First-principles data

La2Au3GaAl4 (P-4m2) was studied in PET-MAD-S 1.6 (machine-learned potential), where its elastic tensor component C44 equals 43.72 GPa and its ν_H equals 0.317.
Fr2VOF5 (I4mm) was studied in PET-MAD-S 1.6 (machine-learned potential), where its elastic tensor component C44 equals 8.77 GPa, its ν_H equals 0.358, its polycrystalline P-wave velocity equals 2.632 km s⁻¹, its polycrystalline transverse sound velocity equals 1.238 km s⁻¹ and its Debye temperature Θ_D from the average sound velocity equals 151.8 K.
Within SevenNet-l3i5 (machine-learned potential), YSc4Ir5 (P4/mmm) is found to have an elastic tensor component C44 of 59.07 GPa, a ν_H of 0.401, a polycrystalline P-wave velocity of 4.139 km s⁻¹, a polycrystalline transverse sound velocity of 1.685 km s⁻¹ and a Debye temperature Θ_D from the average sound velocity of 218.4 K.
MgHfPtPd (F-43m) was studied in PBEsol, where its elastic tensor component C44 equals 68.99 GPa, its ν_H equals 0.372, its polycrystalline P-wave velocity equals 4.152 km s⁻¹, its polycrystalline transverse sound velocity equals 1.876 km s⁻¹ and its Debye temperature Θ_D from the average sound velocity equals 246.4 K.